crystal, case, theory, remark, result
gaseous Mo(CO)4(OH2), name: aquatetracarbonylmolybdenum, binary-encounter-Bethe (BEB) theory on G0W0 levels//ωB97X-D3(BJ), not checked against measurements, electron-impact total ionization cross section (TICS) at 50 eV 19.9 Å²; electron-impact total ionization cross section (TICS) at 70 eV 21.6 Å²; electron-impact total ionization cross section (TICS) at 100 eV 21.5 Å²; electron-impact total ionization cross section (TICS) at 200 eV 17.9 Å²; electron-impact total ionization cross section (TICS) at 500 eV 10.9 Å²; electron-impact total ionization cross section (TICS) at 1000 eV 6.75 Å²
hydroxylated m-HfO2(-111) slab with 2.3 singly coordinated and 2.3 bridge-bonded OH groups per nm² of surface, "N atom (in C12H30N4W; bonded to 2 C and W, and to Hf of the surface; N-C 1.47 Å, N-W 2.14 Å, N-surface Hf 2.43 Å) of reacted W(NtBu)2(NMe2)2 (turned into C12H31N4OW (with OH from the slab, on Hf and O)), surface coverage 0.57 nm⁻²", r2SCAN ΔSCF on r2SCAN+rVV10 geometries, "its lab check passed, but had no case like this; other products may be lower", "EB(N 1s) (adsorbate-free surface E_vac = 0, calibrated to one experimental line) 403.36 eV"
hydroxylated α-Al2O3 (0001) facet with bridge-bonded OH at a surface concentration of 15.3/nm², "Ir atom (in a molecule with no bond to the surface; bonded to 6 O) of intact adsorbed Ir(acac)3, surface coverage 0.73 nm⁻²", r2SCAN on r2SCAN+rVV10 geometries, -, "initial-state Bader charge of Ir (no core hole) 1.57 e; final-state partial charge on Ir from Bader analysis, including the charge of the core hole 1.53 e; number of electrons gained by the adsorbate on core-hole formation from Bader analysis, which overestimates the charge transfer 0.05"
elementary step CHCCH* + * → CHC* + CH* on Rh(100), -, rev-vdW-DF2, -, d(C–C) at the saddle point for the bond being cleaved 1.79 Å; modulus of the imaginary harmonic frequency of the transition structure on a rigid slab 479 cm^-1; net QTAIM charge on the adsorbate in the transition state -0.62 e; zero-point energy correction to the forward activation energy -0.07 eV